{"formula": "hydroxylated α-Al2O3 (0001) with terminal and bridging OH densities of 5.1 and 5.1 nm⁻² respectively", "case": "reaction O-H* + ZnEt2 → O-ZnEt* + C2H6 (first ligand exchange), A_cell = 1.37 nm²", "xc": "r2SCAN+rVV10", "vacuum-aligned highest occupied eigenvalue of the slab in the final state without any gas-phase product [eV]": -6.23, "E_LUMO of the reacted slab vs. vacuum (any gas-phase product removed) [eV]": -1.84, "reaction-induced change in the cell's outward surface dipole, with any gaseous byproduct removed, relative to the surface before the step [e Å]": 0.62}
{"formula": "F-covered Si(110) with one adatom bound to each topmost Si", "case": "etch step F2(g) → F (on the site's own Si and its neighbour Si) + F (on the site's own Si), with the surface's Si-Si (the named bond) parted (the first reaction of F2 near the Si-Si chain bond of (*Si)(*SiF)SiF2; once the site has reacted with 1 F2), A_cell = 1.25 nm²", "xc": "r2SCAN+rVV10", "remark": "its k-points omit Γ, so the gap may be too wide", "highest occupied orbital energy of the initial slab on the absolute vacuum scale [eV]": -7.08, "lowest unoccupied level of the slab relative to the vacuum level before reaction [eV]": -5.07}
{"formula": "(2×1)-reconstructed Si0.5Ge0.5(100) surface with each dimer atom terminated by one hydrogen atom", "case": "etch step (*Si)GeF3 + HF(g) → *SiH + GeF4(g) (HF breaking the last Ge-Si back bond; once the site has reacted with 2 HF), Ge site with initial Ge-F bond lengths of 1.73, 1.75 and 1.75 Å and Ge-Si of 2.39 Å, cleavage of the 2.39 Å bond, 1.22 nm² surface cell", "xc": "r2SCAN+rVV10", "remark": "its k-points omit Γ, so the gap may be too wide; may include the relief of strain in an etched pit; one random arrangement of the alloy", "vacuum-aligned highest occupied level of the product slab, free of gaseous products [eV]": -5.09, "E_LUMO − E_vac of the slab (after the step, any gaseous product desorbed) [eV]": -3.26}
{"formula": "hydroxylated MgO(111), with 13.1 bridging OH per nm²", "case": "reaction O-H* + Ti(NMe2)4 → O-Ti(NMe2)3* + HNMe2 (first ligand exchange), A_cell = 0.91 nm²", "xc": "r2SCAN+rVV10", "top of the slab's occupied states referenced to vacuum before the step [eV]": -3.81, "slab LUMO energy relative to vacuum before the reaction step [eV]": -0.59, "vacuum-aligned highest occupied eigenvalue of the slab in the final state without any gas-phase product [eV]": -4.36, "E_LUMO of the reacted slab vs. vacuum (any gas-phase product removed) [eV]": -1.64}
{"formula": "H/Ge(100)-(2×1) with H-Ge-Ge-H dimers", "case": "etch step (*Ge)2(*GeH)GeH + F2(g) → (*Ge)(*GeH)GeHF + *GeF (F2 breaking the Ge-Ge back bond), A_cell = 1.28 nm²", "xc": "r2SCAN+rVV10", "remark": "its k-points omit Γ, so the gap may be too wide", "highest occupied orbital energy of the initial slab on the absolute vacuum scale [eV]": -4.93, "lowest unoccupied level of the slab relative to the vacuum level before reaction [eV]": -3.54, "vacuum-aligned highest occupied level of the product slab, free of gaseous products [eV]": -5.30, "E_LUMO − E_vac of the slab (after the step, any gaseous product desorbed) [eV]": -3.87}
{"formula": "amorphous Si3N4 with 4.3 F and 4.3 NH per nm²", "case": "etch step (*N)2(*NH)SiF + HF(g) + H2O(g) → (*N)(*NH)SiF2 + *NH + H2O(g) (HF breaking the Si-N back bond (to *N), with H2O as the proton's relay), at the Si that starts bonded to F at 1.59, N at 1.69, N at 1.80 and N at 1.84 Å, whose 1.80 Å bond breaks, 1.16 nm² cell", "xc": "r2SCAN+rVV10", "remark": "a ligand bridges two atoms, which the equation doesn't show; its edge-sharing tetrahedra may be unusually reactive; one patch of a glass that a learned potential made; one site of one small amorphous model; the surface is metastable, as it has a lower form", "vacuum-aligned highest occupied level of the product slab, free of gaseous products [eV]": -6.36, "E_LUMO − E_vac of the slab (after the step, any gaseous product desorbed) [eV]": -2.07, "Δμ per cell along the outward normal (final minus initial surface, any gaseous product removed) [e Å]": -0.03}
{"formula": "siloxane-terminated α-quartz SiO2(0001), bare", "case": "etch step (*O)3SiF + H2O(g) → (*O)2SiF(OH) + *OH (H2O breaking the Si-O back bond; once the site has reacted with 1 HF), A_cell = 1.44 nm²", "xc": "r2SCAN+rVV10", "remark": "one edge is a state of the slab's back", "highest occupied orbital energy of the initial slab on the absolute vacuum scale [eV]": -8.63, "lowest unoccupied level of the slab relative to the vacuum level before reaction [eV]": -2.39}
{"formula": "amorphous Si2N2O terminated with 1.7 NH2, 3.4 OH and 3.4 NH groups per nm²", "case": "etch step (*N)(*O)2Si(NH2) + HF(g) + HF(g) → (*N)(*O)2SiF + HF(g) + NH3(g) (HF replacing NH2, with a second HF as the proton's relay), cleavage of the 1.71 Å bond of the Si initially coordinated by O at 1.63 and 1.64 Å and N at 1.71 and 1.72 Å, cell area 1.18 nm²", "xc": "r2SCAN+rVV10", "remark": "its edge-sharing tetrahedra may be unusually reactive; one patch of a glass that a learned potential made; one site of one small amorphous model; the surface is metastable, as it has a lower form", "vacuum-aligned highest occupied level of the product slab, free of gaseous products [eV]": -5.92, "E_LUMO − E_vac of the slab (after the step, any gaseous product desorbed) [eV]": -1.45, "Δμ per cell along the outward normal (final minus initial surface, any gaseous product removed) [e Å]": -0.21}